Computed values

- ordered Sn0.1875Si0.3125Ge0.5 (space group Pm, #6), Ga_{Si} defect (site 3 of 5), 1 in 10: GGA-PBEsol near-Fermi-level density of states (DOS, window half-width ≈ 0.4 eV) 0.128 states/eV per atom
- WMo2TaSe8 (space group Pmm2, #25): DFT-LDA near-Fermi-level density of states (DOS, window half-width ≈ 0.4 eV) 0.333 states/eV per atom
- Al5NiY (space group P4/mmm, #123), Hf_{Y} defect, 25% Hf: HSE near-Fermi-level density of states (DOS, window half-width ≈ 0.4 eV) 0.256 states/eV per atom
- In5Ru4La9 (space group I4/mmm, #139), Zn_{In} defect (8-fold site), 1 in 10: GGA-PBEsol near-Fermi-level density of states (DOS, window half-width ≈ 0.4 eV) 0.827 states/eV per atom
- Nb2Ti5HfN8 (space group I4/mmm, #139): GGA-PBEsol near-Fermi-level density of states (DOS, window half-width ≈ 0.4 eV) 0.442 states/eV per atom
- Sc3Pt2Al (space group C2/m): r²SCAN near-Fermi-level density of states (DOS, window half-width ≈ 0.4 eV) 0.585 states/eV per atom
- ordered Sr0.25Ca0.75Pt2 (space group Cm, #8): r²SCAN near-Fermi-level density of states (DOS, window half-width ≈ 0.4 eV) 0.537 states/eV per atom
- Al3CuCo2 (space group P4/mmm, #123), Ni_{Cu} defect, 1 in 4: r2SCAN+SOC near-Fermi-level density of states (DOS, window half-width ≈ 0.4 eV) 0.392 states/eV per atom